Simulation summary

Task: estimate the HSE result for substitutional arsenic on the hafnium site (AsHf) in m-HfO2 (net spin 0 μB at charge -3 and 1 μB at charge -4) (remark: one charge is never the lowest (negative U); the same atoms are lower as another defect; a lower electronic state was found; it has rearranged away from the named sites; the host also self-traps holes; such energies were too low in their lab check).
Answer: vertical emission energy for recombination of a valence band hole with the defect in charge state -4 2.72 eV